First-principles data

Ca2VTaO6 (P4/mmm, tetragonal) by DFT (LDA) (remark: doubtful: it includes the strain energy of another functional's geometry) -> ΔHf -3.25 eV atom⁻¹